DFT results

Task: estimate the r2SCAN+rVV10 result for the etch step (*Ge)GeF3 + HF(g) + NH3(g) → *GeH + GeF4(g) + NH3(g) (HF breaking the last Ge-Ge back bond, with NH3 as the proton's relay; once the site has reacted with 2 HF) on (2×1) Ge(100) with one hydrogen atom chemisorbed on each atom of the surface dimers (periodic slab with a lateral area of 1.28 nm²) (remark: its k-points omit Γ, so the gap may be too wide).
Answer: vacuum-aligned HOMO level of the starting slab -5.47 eV and slab LUMO energy vs. vacuum before the reaction step -3.99 eV

Task: estimate the r2SCAN+rVV10 result for the etch step F2(g) → F (on a further Si) + F (on the site's neighbour Ge and a further Ge), with the surface's Ge-Ge parted (the first reaction of F2 near the Si-Ge back bond of (*Ge)2(*GeF)SiF) on (100)-oriented Si0.5Ge0.5 with a 2×1 surface whose dimer atoms each carry one F (at a site with one Si that starts bonded to F at 1.59, Ge at 2.38, Ge at 2.39 and Ge at 2.46 Å, 1.22 nm² cell) (remark: its k-points omit Γ, so the gap may be too wide; one random arrangement of the alloy).
Answer: vacuum-aligned HOMO level of the starting slab -7.05 eV and slab LUMO energy vs. vacuum before the reaction step -5.64 eV

Q: What does r2SCAN+rVV10 give for the etch step (*N)(*O)2SiF + H2O(g) → (*N)(*O)SiF(OH) + *OH (H2O breaking the Si-O back bond) on amorphous Si2N2O surface bearing 1.7 NH2 groups, 3.4 OH groups and 3.4 NH groups per square nanometer (bond cleavage at the Si initially bound to F (1.59 Å), O (1.62 Å), O (1.62 Å) and N (1.70 Å), the broken bond being 1.62 Å long, 1.18 nm² cell) (remark: one patch of a glass that a learned potential made; one site of one small amorphous model; the surface is metastable, as it has a lower form)?
A: The vacuum-aligned HOMO level of the starting slab is -6.01 eV and the slab LUMO energy vs. vacuum before the reaction step is -1.52 eV.

Task: estimate the r2SCAN+rVV10 result for the etch step (*O)3SiF + H2O(g) → (*O)2SiF(OH) + *OH (H2O breaking the Si-O back bond; biaxially strained by +2%) on α-cristobalite SiO2(101) at a single-silanol coverage of 4.9 groups/nm² (periodic slab with a lateral area of 1.70 nm²).
Answer: vacuum-aligned HOMO level of the starting slab -8.14 eV, slab LUMO energy vs. vacuum before the reaction step -1.54 eV and out-of-plane dipole change per cell at the transition state (relative to the surface before reaction, positive outwards) 0.14 e Å

Task: estimate the r2SCAN+rVV10 result for the reaction H2O → OH* + H* (dissociative adsorption) on clean anatase TiO2(101) (periodic cell with a 1.16 nm² cross section).
Answer: vacuum-referenced highest occupied level of the unreacted slab -7.86 eV, energy of the slab's lowest unoccupied state relative to the vacuum level before reaction -4.97 eV and surface-normal dipole of the simulation cell at the TS minus that of the surface before reaction (positive outwards) 0.08 e Å

Task: estimate the r2SCAN+rVV10 result for the reaction OH* + H2S → SH* + H2O (surface group's replacement) on amorphous InGaZnO4 with 6.9 OH per nm² (1.16 nm² cell) (remark: one patch of a glass that a learned potential made).
Answer: vacuum-referenced highest occupied level of the unreacted slab -5.86 eV and energy of the slab's lowest unoccupied state relative to the vacuum level before reaction -3.99 eV

Q: What does r2SCAN+rVV10 give for the reaction SiH3* → SiH2* + H* (decomposition of an adsorbed fragment; the group's H moves to a surface C atom that is bonded to its site) at two bonded surface atoms (C-SiH3 and bare C) on otherwise H-covered diamond(110) (1.07 nm² cell) (remark: its k-points omit Γ, so the gap may be too wide; the reference surface relaxed to a lower form)?
A: The vacuum-referenced highest occupied level of the unreacted slab is -3.91 eV and the energy of the slab's lowest unoccupied state relative to the vacuum level before reaction is -1.69 eV.

Q: What does r2SCAN+rVV10 give for the reaction O-H* + TiF4 → O-TiF3* + HF (first ligand exchange) on hydroxylated monoclinic HfO2(-111), with 2.3 terminal OH and 2.3 bridging OH per nm² (1.31 nm² cell)?
A: The vacuum-referenced highest occupied level of the unreacted slab is -7.02 eV, the energy of the slab's lowest unoccupied state relative to the vacuum level before reaction is -2.18 eV and the surface-normal dipole of the simulation cell at the TS minus that of the surface before reaction (positive outwards) is -0.47 e Å.

Q: What does r2SCAN+rVV10 give for the reaction O-Al(iBu)2* + H2O → O-Al(iBu)(OH)* + isobutane (co-reactant's ligand exchange; following O-H* + Al(iBu)3 → O-Al(iBu)2* + isobutane; the grafted Al is bonded to one O and one OH of the surface) on hydroxylated α-Al2O3(0001), with 15.3 bridging OH per nm² (1.37 nm² cell)?
A: The vacuum-referenced highest occupied level of the unreacted slab is -5.14 eV, the energy of the slab's lowest unoccupied state relative to the vacuum level before reaction is -1.17 eV and the surface-normal dipole of the simulation cell at the TS minus that of the surface before reaction (positive outwards) is 0.11 e Å.

Q: What does r2SCAN+rVV10 give for the reaction N-H* + SiMe(OMe)3 → N-SiMe(OMe)2* + MeOH (first ligand exchange) on β-Si3N4(0001) surface with 6.0 NH2/nm² and 6.0 NH/nm² (periodic cell with a 1.50 nm² cross section)?
A: The top of the slab's occupied states referenced to vacuum after the step once any gaseous product has left is -4.23 eV, the lowest unoccupied eigenvalue of the final-state slab (E_vac = 0, any gas-phase product removed) is -0.53 eV and the outward dipole moment change Δμ per cell after the reaction step, relative to the surface before it, excluding any gas-phase product is 0.01 e Å.

Task: estimate the r2SCAN+rVV10 result for the etch step (*Si)SiI3 + HF(g) → *SiH + SiI3F(g) (HF breaking the last Si-Si back bond) on Si(111), with one H on each top Si atom (1.15 nm² cell) (remark: its k-points omit Γ, so the gap may be too wide).
Answer: vacuum-aligned HOMO level of the starting slab -5.29 eV, slab LUMO energy vs. vacuum before the reaction step -3.86 eV and position of the slab's highest occupied electronic level after the step and loss of any gaseous product (vacuum level set to zero) -5.05 eV

Q: What does r2SCAN+rVV10 give for the reaction Si2H6(g) + H* → SiH3* + SiH4(g) (exchange with a surface group; the molecule's Si atom bonds to the surface group's H atom, and the rest of the molecule stays on the surface) at a surface P atom on slab of GaP(001)-2×2 with an adlayer of H atoms (each dimer capped by a single H, 1.18 nm² supercell) (remark: its k-points omit Γ, so the gap may be too wide)?
A: The vacuum-referenced highest occupied level of the unreacted slab is -5.05 eV, the energy of the slab's lowest unoccupied state relative to the vacuum level before reaction is -3.16 eV and the top of the slab's occupied states referenced to vacuum after the step once any gaseous product has left is -4.86 eV.